* bare amorphous HfO2 surface, tricarbonyl(trimethylenemethane)ruthenium adsorbed, 1.19 nm² cell: r2SCAN+rVV10 (remark: one patch of a glass that a learned potential made; the adsorbed molecule has a nearly broken bond) shortest C–Hf distance between the molecule and the surface (C in the molecule, Hf in the surface) 2.41 Å, shortest Ru–O distance between the molecule and the surface (Ru in the molecule, O in the surface) 2.11 Å, shortest O–Hf distance between the molecule and the surface (O in the molecule, Hf in the surface) 2.40 Å, relative lengthening of the molecule's most elongated Ru-C bond upon adsorption 69 %, net Bader charge on the adsorbed molecule -0.01 e